First-principles data

We ran r²SCAN+D3(BJ)-ATM on the (001) surface plane of SrZn [No. 62] (6.2 Å thick film) and found that its workfunction is 2.7 eV.
We ran LDA on the (100) surface plane of MgTe<sub>3</sub>Zn<sub>2</sub> [No. 119] (6.5 Å thick film) and found that its EA is 3.8 eV.
When the (110) surface of AuAg5 [P4/mmm] (8.2 Å film) is calculated with HISS (remark: doubtful), the DOS within ~0.2 eV of E<sub>F</sub> is 0.267 states/eV per atom.
When a substitutional Pb impurity at the Ga site (site 1 of 5) in As<sub>6</sub>Ga<sub>5</sub>In<sub>3</sub>P<sub>2</sub> [No. 1] (1 out of 10) is calculated with HSE06, the computed maximum gap around the Fermi energy is 0.230 eV and the computed energy gap between occupied and unoccupied states is 0.000 eV.
We ran rev-vdW-DF2 on In substituting for V in VIr3 [Pm-3m] (1 in 8) and found that its DOS within ~0.4 eV of E<sub>F</sub> is 0.644 states/eV per atom.
We ran r2SCAN on a neutral Cl vacancy in Fr2NaFeCl6 [Fm-3m] (30-atom cell) and found that its total magnetic moment per cell is 14 μ_B and its maximum spin magnetic moment on a single atom is 4.003 μ_B.
When the (110) surface of Mg4ScSe5 [I4/mmm] (10.8 Å film) is calculated with rev-vdW-DF2, the workfunction is 3.5 eV.
When the neutral P vacancy (site 5 of 6) in As<sub>2</sub>Ga<sub>3</sub>In<sub>5</sub>P<sub>6</sub> [No. 6] (32-atom supercell, referenced to the pure elements) is calculated with r2SCAN (remark: doubtful), the formation enthalpy is 2.6 eV.
When ZnHf2O5 [Cmcm] is calculated with PBEsol, the electron band mass is 0.48 mₑ.
When KRbSbScTe<sub>4</sub> [No. 10] is calculated with PBEsol, the modulus of rigidity (Hill average) is 17.93 GPa, the polycrystalline Young's modulus (Hill) is 45.05 GPa, the frequency of the highest optical mode at Γ in the computed cell is 206.1 cm^-1, the ΔH<sub>mix</sub> relative to K<sub>2</sub>ScSbTe<sub>4</sub> (P2/m) and Rb<sub>2</sub>ScSbTe<sub>4</sub> (P2/m) is 4.391 meV atom⁻¹, the Hill-averaged Poisson ratio is 0.256 and the polycrystalline P-wave velocity is 3.345 km/s.
When a substitutional Sn impurity at the Ir site in tetragonal IrV (1 out of 16) is calculated with r2SCAN, the lattice parameter along the a axis is 2.737 Å, the unit-cell edge length c is 3.692 Å, the ⟨d⟩ from the doped site to its 12 NNs is 2.789 Å and the relative variation of the volume per atom is 1.365 %.
When the (010) surface plane of Co<sub>3</sub>Fe<sub>2</sub>Mn [No. 65] (8.0 Å thick film) is calculated with HSE06, the net magnetic moment μ is 2.6 μB per atom.
When the (110) surface plane of Pb<sub>3</sub>Se<sub>3</sub>SnTe [No. 99] (9.4 Å thick film) is calculated with HSE06 (remark: doubtful: it includes the strain energy of another functional's geometry), the surface formation energy is 0.2 J/m^2.
When Ba<sub>2</sub>F<sub>6</sub>Mg [No. 164] is calculated with vdW-DF2 (remark: doubtful: it includes the strain energy of another functional's geometry), the E<sub>f</sub> is -4.1 eV atom⁻¹.
We ran r2SCAN on the (001) surface plane of AlCoTi [No. 63] (8.0 Å thick film) and found that its average distance from each atom to its closest neighbor is 2.372 Å, its height difference between the highest and lowest nuclei in the film is 6.166 Å and its minimum distance between any two atoms is 2.289 Å.
When the (111) surface of Sc6Sn2O [Fm-3m] (5.1 Å film) is calculated with PBEsol, the workfunction is 3.8 eV.